{"compound": "bare Cu(100)", "system": "ordered monolayer of the thiol C7H8S (R-SH → RS* + ½ H2, R = benzyl), 3.94 molecules per nm², 2 per cell", "method": "optB88-vdW on rev-vdW-DF2 geometries", "remark": "not checked against measurements; without the metal adatoms that real thiolates bind", "reaction energy per molecule (from the uncoated surface and the gas, negative if favourable) [eV]": -1.96}